DFT results

| formula | system | functional | remark | result |
|---|---|---|---|---|
| P_Si close to the SiO₂–Si(001) interface | z = 2.7 Å into Si, with z = 0 at interface 1 | TASK | one site in one model; one charge is only metastable; includes a wider rearrangement of the stack; the same calculation in HSE06 missed its lab check | (0/-1) charge transition level above the Si VBM 1.12 eV |
| P on Si's site near the interface of Si3N4 on Si(001) | 1.2 Å into the Si from interface 1 | HISS | one site in one model; one charge is only metastable; the same calculation in HSE06 missed its lab check | (+1/0) charge transition level above the Si VBM 1.68 eV; (+1/-1) charge transition level above the Si VBM 1.64 eV; (0/-1) charge transition level above the Si VBM 1.60 eV |
| N on Si's site near the interface of Si4O5N2 on Si(001) | 2.1 Å into the Si from interface 1 | HSE06 hybrid DFT | one site in one model; includes a wider rearrangement of the stack; this method missed its lab check | (+1/0) charge transition level above the Si VBM 0.98 eV; (0/-1) charge transition level above the Si VBM 1.13 eV |
| interstitial Si near the interface of HfO2/SiO2 on Si(001) | 2.6 Å into the amorphous SiO2 from interface 1, the upper (001) face of Si against SiO2, bonded to 2 O at charge +2, bonded to 1 O + 2 Si at charge -2 | r2SCAN meta-GGA | one site in one model; one charge is only metastable; includes a wider rearrangement of the stack; the defect moves or rebonds away from this site; its depth differs with its charge; the same calculation in HSE06 missed its lab check | (+2/0) charge transition level above the Si VBM -0.63 eV |